Calculated properties

| Compound | Space group | Case | Method | Remark | Lattice thermal conductivity at 300 K (with only the defect's mass change) [W/(m K)] |
|---|---|---|---|---|---|
| 3C-carborundum | No. 216 | tungsten substituting for carbon, defect charge +2, W in a relaxed off-site position, scattering by free carriers excluded, 1e20 defects per cm³ | PBEsol (partly with r2SCAN force constants) + T-matrix and Boltzmann transport | the same calculation in r2SCAN missed its lab check on dopants that give free carriers; may not be converged in the phonon mesh; from a small supercell, whose images affect the defect strongly | 156 |